Simulation summary

Crystal & Case & Functional & Remark & Result \\
\hline
diamond cubic Si & defect pair of a substitutional bismuth impurity and a silicon self-interstitial, overall spin moment 0 μB when the defect charge is +1, 1 μB when it is 0, metastable arrangement when it is +1 & r2SCAN & it has rearranged away from the named sites; such barriers missed their lab check, and real ones can be far lower & classical hole-capture energy barrier from the crossing of the configuration-coordinate curves, initial charge 0 0.03 eV; ΔEb for h⁺ capture (Marcus), initial charge state 0 0.02 eV \\
(101)-oriented alpha-cristobalite SiO₂ with 4.9 Q3 Si-OH surface sites per nm² & band of the Si-O stretch of OH bonded to Si (mixed with the bend of OH bonded to Si; motion of the slab's own bonds; the higher in wavenumber of 2 such; 5 modes per cell) at the reacting site after the step O-MoOCl3* + H → O-MoOCl2* + HCl (earlier: MoOCl4 binds at O-H and loses Cl as HCl), 1.6 nm² surface cell & r2SCAN+rVV10 & not checked against measurements; the product may have lower forms & per-cell infrared absorption intensity for light polarized normal to the surface 17 km/mol \\
aqueous reaction [SiO(OH)₃]⁻ + C₉H₇NO → [Si(C₉H₆NO)(OH)₄]⁻ & ligand, in any protonation state: 8-hydroxyquinolinate & ωB97M-V/SMD//B3LYP-D4 with 12 explicit outer waters plus a DLPNO-CCSD(T) correction found without them & not checked against measurements, and ωB97M-V/SMD's mean absolute error on binding constants is 2.5 log units & logarithm of the equilibrium constant (log_10 K) at 25 °C -1.9 \\
wurtzite GaN & defect pair of cadmium substituting for gallium and a gallium-site vacancy, total magnetic moment 2 μB for q = -2 and 1 μB for q = -3 & HSE06 & the pair isn't bound at some charges; the carrier changes its orbital on the way; such barriers missed their lab check, and real ones can be far lower & Marcus barrier height for electron trapping at the defect with charge -2 0.12 eV; ΔEb for h⁺ capture (Marcus), initial charge state -3 1.01 eV \\
reaction AlH3(N(CH3)3)* → AlH3* + N(CH3)3* on Rh(111) precovered with 2.5 Me-amd per nm² & 1.57 nm² cell, Me-amd: N,N'-dimethylacetamidinate & r2SCAN+rVV10//rev-vdW-DF2 & the same calculation in rev-vdW-DF2 missed its lab check on clean surfaces' barriers; no saddle, and the path may rise further; the slab's lower magnetic state isn't used & highest energy on the proposed pathway, relative to the vapor-phase reactant -2.39 eV \\
Bi atom at a Σ9 [11̄0] asymmetric tilt boundary with (111)/(1̄1̄5) boundary planes in fcc Cu & 1 solute atom per 1.00 nm² & r2SCAN & this method missed its lab check & E_seg at the most favorable segregation site, relative to a substitutional site in bulk Cu (negative if bound) -1.01 eV \\
monoclinic HfO₂ & defect pair of lutetium substituting for hafnium and titanium substituting for hafnium, charge 0, spin 1/2, about C1 symmetry, nucleus: Lu with 7 O at 2.14 to 2.33 Å, part of the defect, 3.91 Å from the atom with the most spin & r2SCAN on HSE06 geometries & - & net spin within the atom's Voronoi cell 0.002 electrons \\
the reaction Zr(CH3O)(MeCp)2* → Zr(CH3O)(MeCp)* + (MeCp)* on Si-terminated ZrSi2(021) (axes c < a < b) & - & harmonic transition-state theory on r2SCAN+rVV10//rev-vdW-DF2 & the same calculation in rev-vdW-DF2 missed its lab check on barriers; a much lower path may exist & lg(k_fwd/s⁻¹) at 200 °C 1.1; lg(k_fwd/s⁻¹) at 300 °C 3.2; lg(k_fwd/s⁻¹) at 400 °C 4.7; log10 of the backward rate constant in site⁻¹ s⁻¹ at 300 °C and unit coverages -3.1 \\